{"compound": "Sr₃Te₄", "space_group": "C2/m", "method": "r2SCAN+rVV10", "largest atomic moment [μB]": 0.58, "magnetisation [T]": 0.00, "lead of parallel spins over the best other order [meV per magnetic atom]": -5}
{"compound": "barium copper sulfur fluoride", "space_group": "P4/nmm", "method": "r2SCAN+rVV10", "energy of formation [eV per atom]": -2.32}
{"compound": "B₆Nb₅", "space_group": "Cmmm", "system": "(010) surface plane", "method": "the study of adsorption in HSE06+D4 (starting from r2SCAN's structures)", "remark": "on one of two sides that nearly tie", "adsorption energy of H by HSE06+D4 [eV]": -1.36}
{"compound": "Al₈Cr₄Dy", "space_group": "I4/mmm", "method": "LDA", "bulk modulus [GPa]": 137}
{"compound": "BeO₂Zn", "space_group": "Pna2₁", "method": "DD-RSH-CAM with spin-orbit coupling", "calculated excess of the least direct gap over the band gap by DD-RSH-CAM [eV]": 0.00}
{"compound": "BaGa₂Mg₄", "space_group": "Cmmm", "method": "r²SCAN", "shear modulus [GPa]": 28, "Young's modulus [GPa]": 68}
{"compound": "Co₂FePb₃", "space_group": "Pmma", "method": "r²SCAN", "remark": "34% if the elements aren't told apart", "share of the equilibrium shape on its main form of face [%]": 26}
{"compound": "Mg₄Al₃Os(HPO₄)₄(PO₄)₄·8H₂O", "space_group": "P1", "method": "HSE", "calculated band gap [eV]": 2.54}